DFT results

r2SCAN+rVV10 predicts that P21/m TaSe3(001) on P6/mmm SrPd5(10-10) has a W_sep of 1.57 J m-2, a shortest distance across the interface of 2.43 angstrom and a work function of TaSe3 minus that of SrPd5 of 2.55 eV.

dielectric-dependent PBE0 gives a Ge channel with an a-Si0.6Al0.4O1.8 dielectric (remark: a learned potential made the glass; this method failed its lab check) a calculated forbidden gap width of the dielectric of 8.708 eV.